BiTeS in C2/m, (010) surface, 8.5 Å film by PBEsol -> surface energy 0.37 J/m2
SrCdSbBr in R-3m, As substituting for Sb, 1 in 8 by vdW-DF2 -> calculated gap between filled and empty levels 0.201 eV
FeSi-type RuSi in P213, Ni substituting for Si, 1 in 16 by HSE06 (remark: doubtful: it includes the strain energy of another functional's geometry) -> substitution energy 2.65 eV
I in C2, neutral I vacancy (site 1 of 4), 24-atom cell, from the pure elements by HSE06+D3(BJ) (remark: doubtful: it includes the strain energy of another functional's geometry) -> defect formation energy 1.60 eV